HSE06 with spin–orbit coupling predicts that p-type conduction in cubic TaBiBa2O6 has a Seebeck coefficient S at T = 900 K and doping concentration 1e+18 cm⁻³ of 634 μV K⁻¹, a Seebeck coefficient S at T = 900 K and doping concentration 1e+19 cm⁻³ of 436 μV K⁻¹, a Seebeck coefficient S at T = 900 K and doping concentration 1e+20 cm⁻³ of 246 μV K⁻¹ and a Seebeck coefficient S at T = 900 K and doping concentration 1e+21 cm⁻³ of 101 μV K⁻¹. HSE06 with spin–orbit coupling predicts that p-type conduction in stannite-type CdCu2GeTe4 has a Seebeck coefficient S at T = 900 K and doping concentration 1e+18 cm⁻³ of 8 μV K⁻¹, a Seebeck coefficient S at T = 900 K and doping concentration 1e+19 cm⁻³ of 322 μV K⁻¹, a Seebeck coefficient S at T = 900 K and doping concentration 1e+20 cm⁻³ of 203 μV K⁻¹ and a Seebeck coefficient S at T = 900 K and doping concentration 1e+21 cm⁻³ of 82 μV K⁻¹. HSE06 with spin–orbit coupling predicts that p-type conduction in VNbSrO6 [P3, #143] has a Seebeck coefficient S at T = 900 K and doping concentration 1e+18 cm⁻³ of 896 μV K⁻¹, a Seebeck coefficient S at T = 900 K and doping concentration 1e+19 cm⁻³ of 698 μV K⁻¹, a Seebeck coefficient S at T = 900 K and doping concentration 1e+20 cm⁻³ of 500 μV K⁻¹ and a Seebeck coefficient S at T = 900 K and doping concentration 1e+21 cm⁻³ of 301 μV K⁻¹. r2SCAN with spin–orbit coupling gives p-type conduction in CaBa2S3 [P-3m1, #164] a Seebeck coefficient S at T = 900 K and doping concentration 1e+18 cm⁻³ of 757 μV K⁻¹, a Seebeck coefficient S at T = 900 K and doping concentration 1e+19 cm⁻³ of 559 μV K⁻¹, a Seebeck coefficient S at T = 900 K and doping concentration 1e+20 cm⁻³ of 364 μV K⁻¹ and a Seebeck coefficient S at T = 900 K and doping concentration 1e+21 cm⁻³ of 188 μV K⁻¹. r2SCAN with spin–orbit coupling predicts that electrons in La2MoO6 [I41/acd] has a Seebeck coefficient S at T = 900 K and doping concentration 1e+18 cm⁻³ of -794 μV K⁻¹, a Seebeck coefficient S at T = 900 K and doping concentration 1e+19 cm⁻³ of -595 μV K⁻¹, a Seebeck coefficient S at T = 900 K and doping concentration 1e+20 cm⁻³ of -398 μV K⁻¹ and a Seebeck coefficient S at T = 900 K and doping concentration 1e+21 cm⁻³ of -208 μV K⁻¹. r2SCAN with spin–orbit coupling predicts that conduction electrons in CaSi7N10 [Pc, #7] has a Seebeck coefficient S at T = 900 K and doping concentration 1e+18 cm⁻³ of -565 μV K⁻¹, a Seebeck coefficient S at T = 900 K and doping concentration 1e+19 cm⁻³ of -368 μV K⁻¹, a Seebeck coefficient S at T = 900 K and doping concentration 1e+20 cm⁻³ of -181 μV K⁻¹ and a Seebeck coefficient S at T = 900 K and doping concentration 1e+21 cm⁻³ of -49 μV K⁻¹. r2SCAN with spin–orbit coupling predicts that holes in GeRuS [Pmn21] (remark: The undoped crystal's own electrons and holes change the coefficient by 10 μV/K or more up to 10¹⁸ per cm³ at 600 K and up to 10¹⁹ at 900 K, and the second set's often at heavier doping and lower temperature too. Those values, of which some even have their sign reversed, hang on the gap, and on giving electrons and holes the same relaxation time. r2SCAN usually makes a gap too narrow. HSE06 gives these bands a gap of 1.34 eV) has a Seebeck coefficient S at T = 900 K and doping concentration 1e+18 cm⁻³ of -73 μV K⁻¹, a Seebeck coefficient S at T = 900 K and doping concentration 1e+19 cm⁻³ of 287 μV K⁻¹, a Seebeck coefficient S at T = 900 K and doping concentration 1e+20 cm⁻³ of 343 μV K⁻¹ and a Seebeck coefficient S at T = 900 K and doping concentration 1e+21 cm⁻³ of 170 μV K⁻¹. r2SCAN with spin–orbit coupling predicts that conduction electrons in La5B4N9 [Pbcm, #57] has a Seebeck coefficient S at T = 900 K and doping concentration 1e+18 cm⁻³ of -711 μV K⁻¹, a Seebeck coefficient S at T = 900 K and doping concentration 1e+19 cm⁻³ of -514 μV K⁻¹, a Seebeck coefficient S at T = 900 K and doping concentration 1e+20 cm⁻³ of -316 μV K⁻¹ and a Seebeck coefficient S at T = 900 K and doping concentration 1e+21 cm⁻³ of -124 μV K⁻¹. r2SCAN with spin–orbit coupling gives conduction electrons in Ruddlesden-Popper Cd2Rb3Cl7 a Seebeck coefficient S at T = 900 K and doping concentration 1e+18 cm⁻³ of -549 μV K⁻¹, a Seebeck coefficient S at T = 900 K and doping concentration 1e+19 cm⁻³ of -351 μV K⁻¹ and a Seebeck coefficient S at T = 900 K and doping concentration 1e+20 cm⁻³ of -160 μV K⁻¹. r2SCAN with spin–orbit coupling predicts that conduction electrons in As2Se3 [C2/m, #12] (remark: The undoped crystal's own electrons and holes change the coefficient by 10 μV/K or more up to 10¹⁹ per cm³ at 900 K, and the second set's often at heavier doping and lower temperature too. Those values hang on the gap, and on giving electrons and holes the same relaxation time. r2SCAN usually makes a gap too narrow. HSE06 gives these bands a gap of 1.03 eV) has a Seebeck coefficient S at T = 900 K and doping concentration 1e+18 cm⁻³ of -316 μV K⁻¹, a Seebeck coefficient S at T = 900 K and doping concentration 1e+19 cm⁻³ of -391 μV K⁻¹, a Seebeck coefficient S at T = 900 K and doping concentration 1e+20 cm⁻³ of -226 μV K⁻¹ and a Seebeck coefficient S at T = 900 K and doping concentration 1e+21 cm⁻³ of -98 μV K⁻¹. HSE06 with spin–orbit coupling predicts that electrons in YOF [Fddd] has a Seebeck coefficient S at T = 900 K and doping concentration 1e+18 cm⁻³ of -561 μV K⁻¹, a Seebeck coefficient S at T = 900 K and doping concentration 1e+19 cm⁻³ of -364 μV K⁻¹ and a Seebeck coefficient S at T = 900 K and doping concentration 1e+20 cm⁻³ of -178 μV K⁻¹. HSE06 with spin–orbit coupling predicts that electrons in BaMg(CO3)2 [R-3m] has a Seebeck coefficient S at T = 900 K and doping concentration 1e+18 cm⁻³ of -670 μV K⁻¹, a Seebeck coefficient S at T = 900 K and doping concentration 1e+19 cm⁻³ of -472 μV K⁻¹, a Seebeck coefficient S at T = 900 K and doping concentration 1e+20 cm⁻³ of -280 μV K⁻¹ and a Seebeck coefficient S at T = 900 K and doping concentration 1e+21 cm⁻³ of -116 μV K⁻¹. r2SCAN with spin–orbit coupling predicts that conduction electrons in HfZnO3 [R-3c, #167] has a Seebeck coefficient S at T = 900 K and doping concentration 1e+18 cm⁻³ of -526 μV K⁻¹, a Seebeck coefficient S at T = 900 K and doping concentration 1e+19 cm⁻³ of -330 μV K⁻¹ and a Seebeck coefficient S at T = 900 K and doping concentration 1e+20 cm⁻³ of -150 μV K⁻¹. HSE06 with spin–orbit coupling predicts that conduction electrons in Bi6TeO12 [R-3, #148] has a Seebeck coefficient S at T = 900 K and doping concentration 1e+18 cm⁻³ of -717 μV K⁻¹, a Seebeck coefficient S at T = 900 K and doping concentration 1e+19 cm⁻³ of -518 μV K⁻¹, a Seebeck coefficient S at T = 900 K and doping concentration 1e+20 cm⁻³ of -320 μV K⁻¹ and a Seebeck coefficient S at T = 900 K and doping concentration 1e+21 cm⁻³ of -122 μV K⁻¹. r2SCAN with spin–orbit coupling gives p-type conduction in PtGeO4 [C2/m, #12] a Seebeck coefficient S at T = 900 K and doping concentration 1e+18 cm⁻³ of 847 μV K⁻¹, a Seebeck coefficient S at T = 900 K and doping concentration 1e+19 cm⁻³ of 649 μV K⁻¹, a Seebeck coefficient S at T = 900 K and doping concentration 1e+20 cm⁻³ of 451 μV K⁻¹ and a Seebeck coefficient S at T = 900 K and doping concentration 1e+21 cm⁻³ of 254 μV K⁻¹. HSE06 with spin–orbit coupling gives p-type conduction in Ca4NF5 [Immm, #71] a Seebeck coefficient S at T = 900 K and doping concentration 1e+18 cm⁻³ of 807 μV K⁻¹, a Seebeck coefficient S at T = 900 K and doping concentration 1e+19 cm⁻³ of 609 μV K⁻¹, a Seebeck coefficient S at T = 900 K and doping concentration 1e+20 cm⁻³ of 411 μV K⁻¹ and a Seebeck coefficient S at T = 900 K and doping concentration 1e+21 cm⁻³ of 215 μV K⁻¹. r2SCAN with spin–orbit coupling gives p-type conduction in MnCsO4 [Pnma, #62] (remark: The holes are so heavy that they may hop rather than move in bands, which the calculation assumes) a Seebeck coefficient S at T = 900 K and doping concentration 1e+18 cm⁻³ of 906 μV K⁻¹, a Seebeck coefficient S at T = 900 K and doping concentration 1e+19 cm⁻³ of 707 μV K⁻¹, a Seebeck coefficient S at T = 900 K and doping concentration 1e+20 cm⁻³ of 509 μV K⁻¹ and a Seebeck coefficient S at T = 900 K and doping concentration 1e+21 cm⁻³ of 310 μV K⁻¹. r2SCAN with spin–orbit coupling gives electrons in CdSnSbP [Cc] (remark: The undoped crystal's own electrons and holes change the coefficient by 10 μV/K or more up to 10¹⁸ per cm³ at 600 K and up to 10¹⁸ at 900 K, and the second set's often at heavier doping and lower temperature too. Those values hang on the gap, and on giving electrons and holes the same relaxation time. r2SCAN usually makes a gap too narrow. HSE06 gives these bands a gap of 0.56 eV) a Seebeck coefficient S at T = 900 K and doping concentration 1e+18 cm⁻³ of -148 μV K⁻¹, a Seebeck coefficient S at T = 900 K and doping concentration 1e+19 cm⁻³ of -146 μV K⁻¹ and a Seebeck coefficient S at T = 900 K and doping concentration 1e+20 cm⁻³ of -147 μV K⁻¹. r2SCAN with spin–orbit coupling predicts that p-type conduction in SiTe [Cm, #8] (remark: The undoped crystal's own electrons and holes change the coefficient by 10 μV/K or more up to 10¹⁸ per cm³ at 600 K and up to 10¹⁹ at 900 K, and the second set's often at heavier doping and lower temperature too. Those values, of which some even have their sign reversed, hang on the gap, and on giving electrons and holes the same relaxation time. r2SCAN usually makes a gap too narrow. HSE06 gives these bands a gap of 0.92 eV) has a Seebeck coefficient S at T = 900 K and doping concentration 1e+18 cm⁻³ of -33 μV K⁻¹, a Seebeck coefficient S at T = 900 K and doping concentration 1e+19 cm⁻³ of 299 μV K⁻¹, a Seebeck coefficient S at T = 900 K and doping concentration 1e+20 cm⁻³ of 291 μV K⁻¹ and a Seebeck coefficient S at T = 900 K and doping concentration 1e+21 cm⁻³ of 122 μV K⁻¹. r2SCAN with spin–orbit coupling gives p-type conduction in Nb3PbS6 [P63/mcm, #193] (remark: The undoped crystal's own electrons and holes change the coefficient by 10 μV/K or more up to 10²¹ per cm³ at 300 K, up to 10²¹ at 600 K and up to 10²¹ at 900 K, and the second set's often at heavier doping and lower temperature too. Those values hang on the overlap, and on giving electrons and holes the same relaxation time. r2SCAN can close a real gap. HSE06 gives these bands no gap) a Seebeck coefficient S at T = 900 K and doping concentration 1e+18 cm⁻³ of 41 μV K⁻¹, a Seebeck coefficient S at T = 900 K and doping concentration 1e+19 cm⁻³ of 40 μV K⁻¹, a Seebeck coefficient S at T = 900 K and doping concentration 1e+20 cm⁻³ of 40 μV K⁻¹ and a Seebeck coefficient S at T = 900 K and doping concentration 1e+21 cm⁻³ of 31 μV K⁻¹. HSE06 with spin–orbit coupling predicts that holes in YHSe [P-6m2] has a Seebeck coefficient S at T = 900 K and doping concentration 1e+18 cm⁻³ of 489 μV K⁻¹, a Seebeck coefficient S at T = 900 K and doping concentration 1e+19 cm⁻³ of 294 μV K⁻¹ and a Seebeck coefficient S at T = 900 K and doping concentration 1e+20 cm⁻³ of 127 μV K⁻¹. HSE06 with spin–orbit coupling gives p-type conduction in BeCdSe2 [I-42d, #122] a Seebeck coefficient S at T = 900 K and doping concentration 1e+18 cm⁻³ of 678 μV K⁻¹, a Seebeck coefficient S at T = 900 K and doping concentration 1e+19 cm⁻³ of 480 μV K⁻¹, a Seebeck coefficient S at T = 900 K and doping concentration 1e+20 cm⁻³ of 288 μV K⁻¹ and a Seebeck coefficient S at T = 900 K and doping concentration 1e+21 cm⁻³ of 128 μV K⁻¹. HSE06 with spin–orbit coupling gives conduction electrons in NbScO4 [C2/m, #12] a Seebeck coefficient S at T = 900 K and doping concentration 1e+18 cm⁻³ of -656 μV K⁻¹, a Seebeck coefficient S at T = 900 K and doping concentration 1e+19 cm⁻³ of -458 μV K⁻¹, a Seebeck coefficient S at T = 900 K and doping concentration 1e+20 cm⁻³ of -264 μV K⁻¹ and a Seebeck coefficient S at T = 900 K and doping concentration 1e+21 cm⁻³ of -95 μV K⁻¹. HSE06 with spin–orbit coupling predicts that p-type conduction in MgSr2SbAs [Cmc21, #36] has a Seebeck coefficient S at T = 900 K and doping concentration 1e+18 cm⁻³ of 633 μV K⁻¹, a Seebeck coefficient S at T = 900 K and doping concentration 1e+19 cm⁻³ of 437 μV K⁻¹, a Seebeck coefficient S at T = 900 K and doping concentration 1e+20 cm⁻³ of 246 μV K⁻¹ and a Seebeck coefficient S at T = 900 K and doping concentration 1e+21 cm⁻³ of 92 μV K⁻¹.